DFT results

We ran r²SCAN+D3(BJ) on Ac2ClFH2I2 (R3m) (superlattice period 1 + 1) and found that its calculated E_gap is 3.2 eV.

When the tantalum niobium nitride TaNbN2 (Pmma) (superlattice period 3 + 3) is calculated with HISS, the calculated E_gap is 0.0 eV.

When a sheet of Ta2CSeTe (two layers, parallel, Te over C) is calculated with LDA (VWN), the calculated E_gap is 0.0 eV.

When the francium cesium platinum hydride FrCsPtH2 (I4mm) (superlattice period 3 + 3) is calculated with vdW-DF2, the calculated E_gap is 1.1 eV.

We ran LAK on CaIn2Mg4O2Sr (P4/mmm) (superlattice period 1 + 1) and found that its calculated E_gap is 0.0 eV.

When the lead copper oxide PbCu2O3 (Pmmn) is calculated with HSE06 hybrid DFT (remark: doubtful: it relaxed to a cell whose proportions differ from the given one's by over 8%), the calculated E_gap is 0.0 eV.

When Ta2Ti2WRu3 intermetallic (P4mm) (superlattice period 2 + 2) is calculated with HISS+SOC, the calculated E_gap is 0.0 eV.

When LiNbO3-type GeO3Zn (R3c) is calculated with r²SCANh, the calculated E_gap is 3.3 eV.

We ran r²SCAN+D3(BJ) on CdI2-type HfS2 and found that its calculated E_gap is 1.3 eV. Measurements on HfS2 (P-3m1) find a band gap of 2.0 eV (indirect).

We ran rSCAN on WIr2Pt2 intermetallic (P4/m) (superlattice period 1 + 1) and found that its calculated E_gap is 0.0 eV.

When the aluminum vanadium oxide AlVO4 (Fd-3m) is calculated with BLYP, the calculated E_gap is 3.0 eV.

When a nanosheet of indium oxide In2O (two monolayers stacked with a 180° twist, indium above indium) is calculated with HSE06 hybrid DFT, the calculated E_gap is 0.0 eV.

We ran DFT (PBEsol) on B4 MgS and found that its calculated E_gap is 3.3 eV.

When AlAs2GaIn2N2 (Pc) (superlattice period 2 + 2) is calculated with optB88-vdW, the calculated E_gap is 0.0 eV.

We ran HISS on a nanosheet of lead tin selenide PbSnSe2 (bilayer, one layer rotated by 180°, Pb directly above Sn) and found that its calculated E_gap is 0.0 eV.

When the ruthenium silicide Ru2Si (Pnma) is calculated with r2SCAN meta-GGA, the calculated E_gap is 0.0 eV.